We ran HSE06 on a P_i center in cubic carbon (C) [No. 227] and found that its distance between P and its nearest neighbor C in the +1 charge state is 1.70 angstrom, its distance between P and its nearest neighbor C in the 0 charge state is 1.67 angstrom and its distance between P and its nearest neighbor C in the -1 charge state is 1.53 angstrom.

We ran DD-RSH-CAM on interstitial P in B4C [Cm] (remark: this charge state isn't settled) and found that its distance between P and its nearest neighbor C in the +3 charge state is 1.65 angstrom, its distance between P and its nearest neighbor C in the +2 charge state is 1.82 angstrom, its distance between P and its nearest neighbor B in the 0 charge state is 1.83 angstrom, its distance between P and its nearest neighbor B in the -1 charge state is 1.82 angstrom and its distance between P and its nearest neighbor B in the -3 charge state is 1.80 angstrom.